Computed values

- dissociation of adsorbed SiCl4 into adsorbed SiCl3 and Cl on Mo(321): harmonic transition-state theory on RPBE//rev-vdW-DF2 (remark: further bonds break past the saddle; the reactant is unbound in this method, so this means little) log10(kf/s⁻¹) at 200 °C 11.8, log10(kf/s⁻¹) at 300 °C 12.0, log10(kf/s⁻¹) at 400 °C 12.2